According to DFT-LDA, Y2ScInN4 (C2/m) (remark: doubtful: it includes the strain energy of another functional's geometry) has a formation energy per atom of -1.57 eV atom⁻¹.

According to SevenNet-l3i5 (machine-learned potential), rhombohedral ZrAgS2 (R3m) has a formation energy per atom of -0.93 eV atom⁻¹.

At the r2SCAN+rVV10 level, monoclinic AlBNP (Cm) shows a formation energy per atom of -0.48 eV atom⁻¹.

At the DFT-LDA level, TiSi3O8 (C2/m) (remark: doubtful: it includes the strain energy of another functional's geometry) shows a formation energy per atom of -3.18 eV atom⁻¹.